Simulation summary

Calculations on rock salt lead sulphide with DFT (r2SCAN) yield a cell parameter a of 5.974 angstrom, a theoretical density of 7.453 g/cm^3, an average nearest-neighbor distance ⟨d_NN⟩ of 2.987 angstrom and a minimum nearest-neighbour distance of 2.987 angstrom. In experiments on PbS (Fm-3m), a = 5.94 Å (300 K) and the density is 7500 kg/m³, or 7.5 g/cm³ (cubic, 299 K).

With DFT (PBEsol), we obtain for a neutral Co vacancy in Co (Fm-3m) (27-atom cell) a density of states within about 0.4 eV of the Fermi energy of 1.178 states/eV per atom, a spin polarization ratio near the Fermi energy of -51.51 %, a net μ_spin per cell of 41.26 μ_B and a largest single-site spin moment (m_max) of 1.657 μ_B.

Calculations on the (11-20) facet of Hg2SeTe (R3m) (9.1 Å film) with DFT (PBEsol) yield an ionisation energy of 5.12 eV.

Calculations on fluorite-type scandium dihydride (Fm-3m) with PET-OMAD-S (machine-learned potential) yield a formation energy per atom of -0.77 eV atom⁻¹. When ScH2 (Fm-3m) is measured, the formation enthalpy is -200.4 kJ/mol (CaF2 type, 298 K).